Calculated properties

near-interface As dangling bond back-bonded to one Al, one Ga and one In in Al2O3/As-terminated In0.5Ga0.5As(001), 1.1 Å into the In0.5Ga0.5As from interface 1, the upper As-terminated (001) face of In0.5Ga0.5As against Al2O3, total charge 0, reaction: among the atoms of As-H + HF, a step that breaks As-H, Al-O and F-H and forms As-As, O-Al, O-Al, Al-O, Al-O and H-H
functional: HSE06 hybrid DFT
remark: one path at one site in one model; an end point may not be fully relaxed; may include a change elsewhere in the stack; not checked against measurements
relative energy of the initial configuration (zero: neutral passivated defect alone + gaseous HF): 0.43 eV
energy of the final state with respect to the neutral passivated site alone and a free HF molecule: -0.98 eV